Compound & Symmetry & Theory & Remark & Result \\
\hline
Sr3Sc3Sb4 & P4/m & r²SCAN & - & largest atomic moment 0.50 μB; magnetisation 0.00 T; lead of parallel spins over the best other order -65 meV per magnetic atom \\
CoMgTe3 & Pmn2_1 & r²SCAN+rVV10 & - & largest atomic moment 1.52 μB; size of the spin polarisation at Fermi level 85 % \\
FeRh3O6 & R3 & r²SCAN & - & largest atomic moment 3.77 μB; magnetisation 0.00 T; lead of parallel spins over the best other order -7.5 meV per magnetic atom \\
CuGe2O5 & Pmma & r²SCAN & - & largest atomic moment 0.62 μB; magnetisation 0.00 T; lead of parallel spins over the best other order -21 meV per magnetic atom \\
FeGa2MnO12Rh4 & Pmm2 & r²SCAN+U & - & largest atomic moment 3.68 μB; magnetisation 0.05 T \\
O7V2W & P2_1/c & r²SCAN+U+rVV10 & - & largest atomic moment 0.87 μB; magnetisation 0.22 T; lead of parallel spins over the best other order 5 meV per magnetic atom \\
Al2VO4 & Cmcm & r²SCAN+U & - & largest atomic moment 2.13 μB; magnetisation 0.00 T; lead of parallel spins over the best other order -278 meV per magnetic atom \\
GaO6Ti3 & Pmn2_1 & r²SCAN+U & the magnetic order is undecided & largest atomic moment 0.31 μB; magnetisation 0.01 T; size of the spin polarisation at Fermi level 20 %; lead of parallel spins over the best other order 0.0 meV per magnetic atom \\
NaFeS2 & I4/mcm & r²SCAN & - & largest atomic moment 3.42 μB; magnetisation 0.00 T; lead of parallel spins over the best other order -440.5 meV per magnetic atom \\
Be7Co2Ga3Pt8 & Pmmm & r²SCAN & the magnetic order is undecided & largest atomic moment 0.18 μB; magnetisation 0.00 T; size of the spin polarisation at Fermi level 0.00 %; lead of parallel spins over the best other order -1 meV per magnetic atom \\
Cu2La3O7 & Cmcm & r²SCAN+U & - & largest atomic moment 0.72 μB; magnetisation 0.00 T; lead of parallel spins over the best other order -216 meV per magnetic atom \\
AlCo2W3 & P2 & r²SCAN & the magnetic order is undecided & largest atomic moment 2.12 μB; magnetisation 0.31 T; size of the spin polarisation at Fermi level 14 %; lead of parallel spins over the best other order 0.0 meV per magnetic atom \\
Ge2MnRe & P2_1/m & r²SCAN & - & largest atomic moment 3.52 μB; magnetisation 0.00 T; size of the spin polarisation at Fermi level 0.00 %; lead of parallel spins over the best other order -75 meV per magnetic atom \\
NbSn2Te6 & P6_3/mmc & r²SCAN+rVV10 & the magnetic order is undecided & largest atomic moment 0.72 μB; magnetisation 0.04 T; size of the spin polarisation at Fermi level 15 %; lead of parallel spins over the best other order 1 meV per magnetic atom \\
CrRuO5 & P4/n & r²SCAN+rVV10 & - & largest atomic moment 0.59 μB; magnetisation 0.00 T; lead of parallel spins over the best other order -64 meV per magnetic atom \\
Y4RuTe & Pnma & r²SCAN & the magnetic order is undecided & largest atomic moment 0.07 μB; magnetisation 0.03 T; size of the spin polarisation at Fermi level 7 % \\